According to hybrid DFT (HSE06), SnZnRhRu (space group F-43m, No. 216) has a heat of formation of -0.49 eV atom⁻¹.
At the PET-MAD-S 1.6 (machine-learned potential) level, Mg2CaSeS2 (space group Immm, No. 71) shows a heat of formation of -1.86 eV atom⁻¹.
At the hybrid DFT (HSE06) level, Pd3Rh2 (space group I4/mmm, No. 139) shows a heat of formation of 0.11 eV atom⁻¹.
According to DFT (PBEsol), Li4Ge4As3P (space group R3m, No. 160) has a heat of formation of -0.30 eV atom⁻¹.